Simulation summary

Crystal  Symmetry  System  Functional  E_vac − E_VBM [eV]
Li8PbO6  R-3  (0001) surface, ending in 3 Li over 3 O, from the bulk band edges  HSE06  4.98
gadolinium scandium sulfide (GdScS₃)  Pnma  (121) slab, terminated by S over 2 S, from the bulk band edges  HSE06  6.53
YZr2F11  Ibam  (100) surface, ending in F (out of ZrF) over 2 F, Zr (out of ZrF) and 2 F, from the bulk band edges  HSE06  12.46
BiSbTe₃(101̄) surface  P2₁/m  terminated by Te over Te and Sb, from the bulk band edges  r2SCAN+rVV10  5.03